{"formula": "clean rutile TiO2(110)", "case": "ordered monolayer of the carboxylic acid C19H38O2 (R-COOH → RCOO* + H*, R = octadecyl, H* on a surface anion), packing density 3.49 molecules/nm², 2 per supercell", "xc": "r2SCAN+rVV10 on rev-vdW-DF2 geometries", "remark": "this kind of calculation missed its lab check; sensitive to the slab's thickness; such changes were mostly too negative", "vacuum level shift ΔE_vac on coating, excluding band bending [eV]": -1.32}
{"formula": "amorphous indium gallium zinc oxide with an atomic ratio of In:Ga:Zn = 1:4:1", "case": "O atom (neighbours Ga at 1.84 Å (which has 4 O), Zn at 1.99 Å (4 O), In at 2.11 Å (6 O); 2.58 Å from the defect) at an O vacancy (charge 0; the missing O was bonded to 2 Ga and 1 Zn; nearest metals Ga at 1.5 Å, Ga at 1.6 Å, Zn at 2.2 Å, Zn at 3.6 Å and Zn at 3.6 Å), convolved with a 1 eV broadening function, energies calibrated on the observed peak of ZnO", "xc": "r2SCAN with half a core hole", "remark": "such values missed their lab check; a learned potential made the glass", "E_onset (O K-edge, σ = 0.25 Mb) [eV]": 531.85, "centre of gravity of the oxygen K-edge X-ray absorption spectrum over 528–548 eV [eV]": 538.81, "energy of the 1st of 3 peaks in the oxygen K-edge X-ray absorption spectrum [eV]": 533.9, "energy of the 2nd of 3 maxima in the oxygen K-edge X-ray absorption spectrum [eV]": 536.1, "oxygen K-edge NEXAFS peak position (3rd peak out of 3) [eV]": 543.7}
{"formula": "OH-terminated m-HfO2(-111) (terminal OH: 2.3 nm⁻², bridging OH: 2.3 nm⁻²)", "case": "O atom (in MoO2; bonded to Mo) of the adsorbed product of the step O-H* + O-MoO2Cl* → (O)2MoO2* + HCl (earlier: MoO2Cl2 binds at O-H and loses Cl as HCl), θ = 0.76 nm⁻²", "xc": "HSE06 ΔSCF on r2SCAN+rVV10 geometries", "remark": "its lab check passed, but had no case like this; the product may have lower forms", "O 1s binding energy (referenced to the vacuum level of the adsorbate-free surface, calibrated to one measured line) [eV]": 535.38, "E_B(O 1s) − E_B(substrate O 1s) [eV]": 0.18}
{"formula": "amorphous InGaZnO4 with an amorphous HfO2 overlayer", "case": "O atom (bonded to 1 Ga at 1.85 Å and 2 In at 2.12 to 2.20 Å; 4.6 Å from the defect's centre; 4.6 Å into the amorphous InGaZnO4 from the interface) at an O vacancy (charge 0; 0.9 Å into the amorphous InGaZnO4 from the interface) in a stack", "xc": "PBEsol ΔSCF on HSE06 geometries", "remark": "atoms' shifts narrowly missed their lab check; one small model of the interface", "O 1s binding energy shift relative to the average inside the defect-free amorphous InGaZnO4 [eV]": -0.09, "initial-state part of ΔE_B(O 1s) w.r.t. the mean E_B of interior sites in amorphous InGaZnO4 with the defect absent [eV]": 0.01, "O 1s final-state shift, referenced to the mean peak position in the interior of the pristine amorphous InGaZnO4 [eV]": -0.10}
{"formula": "O vacancy near the amorphous SiO2/β-Ga2O3(-201) interface", "case": "3.0 Å into the β-Ga2O3 from interface 2, at a site bonded to 4 Ga, Fermi level at the VBM of β-Ga2O3, against O2 molecules", "xc": "r²SCAN", "remark": "one site in one model; includes a wider rearrangement of the stack; not converged with the cell's size; not checked against measurements", "formation energy of the defect with charge q = +2 [eV]": 0.19}
{"formula": "atomic I adsorbed on Ni-terminated δ-Ni2Si(100) (axes b < a < c) precovered with 5.7 I per nm²", "case": "1.05 nm² surface supercell", "xc": "rev-vdW-DF2", "Bader net charge Q_ads [e]": -0.24, "adsorbate-induced work function change [eV]": -0.17, "highest adsorbate normal-mode frequency (harmonic approximation) [cm-1]": 119}
{"formula": "O-deficient site (V_O) with added F close to the a-Hf0.5Zr0.5O2/a-SiO2 interface", "case": "at a depth of 0.3 Å in amorphous Hf0.5Zr0.5O2 from interface 1", "xc": "HSE", "remark": "one site in one model; a metastable level; this method missed its lab check", "E_t − E_v (+1/0), a-Hf0.5Zr0.5O2 [eV]": 4.68}
{"formula": "amorphous indium gallium zinc oxide with an atomic ratio of In:Ga:Zn = 4:2:3", "case": "Ga atom (neighbours O at 1.82, 1.87 and 1.89 Å; H at 1.58 Å; nearest metal Zn at 3.20 Å; 1.58 Å from the defect) at an O vacancy with one H 3.4 Å away (charge -1; as H on metal; the missing O was bonded to 1 In, 1 Ga and 2 Zn; the metals nearest to the vacant site are In at 1.4 Å, In at 2.1 Å, In at 2.1 Å, Zn at 3.0 Å and Ga at 3.4 Å)", "xc": "HSE06 ΔSCF on r2SCAN geometries", "remark": "not checked against measurements; a learned potential made the glass; metals trap two of the electrons, and in HSE06 such forms are almost never as stable as charge +1; without the cell's charged background, about 0.2 eV higher per unit of positive charge", "Ga 2p binding energy relative to the average for gallium in the defect-free film [eV]": 0.22}